atomic Ta adsorbed on Si-terminated TaSi2(10-12) precovered with 3.9 Cl per nm² (1.53 nm² cell) was studied in rev-vdW-DF2 (remark: an adsorbed state may be short-lived), where its shortest tantalum-tantalum bond from adsorbate to surface equals 2.62 Å and its shortest Ta-Si distance (adsorbate Ta, surface Si) equals 2.65 Å.